DFT-PBEsol gives ordered ZnYCuAs1.5P0.5 (space group No. 8) (+1% (001) biaxial strain) a strain energy Es of 1.297 meV per atom and a mean in-plane normal stress in the tension-positive convention of 1.154 GPa.

PET-MAD-S 1.6 (machine-learned potential) predicts that Ga2Te5 (space group No. 87) (+1.2% (001) biaxial strain) has a strain energy Es of 0.973 meV per atom and a mean in-plane normal stress in the tension-positive convention of 0.380 GPa.

DFT-PBEsol gives Cl7RbSc2 (space group No. 65) (+3% (001) biaxial strain) a strain energy Es of 13.23 meV per atom and a mean in-plane normal stress in the tension-positive convention of 2.571 GPa.

PBEsol+D4 gives MgSe (space group No. 136) (-0.8% (100) biaxial strain) a strain energy Es of -0.264 meV per atom and a mean in-plane normal stress in the tension-positive convention of 0.133 GPa.

PET-OMAD-S (machine-learned potential) gives ordered InTe0.5S0.5 (space group No. 31) (under uniaxial strain of +2.4% in the [001] direction) a strain energy Es of 3.305 meV per atom and a longitudinal stress in uniaxial tension (+) or compression (−) of 1.627 GPa.

rev-vdW-DF2 predicts that r-BN (space group No. 160) (under uniaxial strain of +1.5% in the [11-20] direction) has a strain energy Es of 5.017 meV per atom and a longitudinal stress in uniaxial tension (+) or compression (−) of 12.23 GPa.

r2SCAN+D3(BJ)-ATM gives cinnabar-type HgSe (space group No. 154) (+1.5% (11-20) biaxial strain) a strain energy Es of 1.680 meV per atom and a mean in-plane normal stress in the tension-positive convention of 0.645 GPa.

DFT-PBEsol predicts that Bi2CoO6 (space group No. 162) (under uniaxial strain of +1.6% in the [0001] direction) has a strain energy Es of 0.291 meV per atom.

DFT-PBEsol gives ordered In0.75Ga0.25As (space group No. 115) (-0.75% (110) biaxial strain) a strain energy Es of 0.666 meV per atom and a mean in-plane normal stress in the tension-positive convention of -0.574 GPa.

CAM-B3LYP predicts that CsF6GaSn (space group No. 1) (under uniaxial strain of -1.2% in the [001] direction) has a strain energy Es of 0.127 meV per atom and a longitudinal stress in uniaxial tension (+) or compression (−) of -0.171 GPa.

DFT-PBEsol predicts that ordered In0.5Ga0.5N (space group No. 115) (-1% (100) biaxial strain) has a strain energy Es of 2.694 meV per atom and a mean in-plane normal stress in the tension-positive convention of -3.175 GPa.

PET-OMAD-S (machine-learned potential) predicts that LuMgNO (space group P4/mmm) (+2% biaxial strain in the (110) plane) has a strain energy Es of 9.584 meV per atom and a mean in-plane normal stress in the tension-positive convention of 6.108 GPa.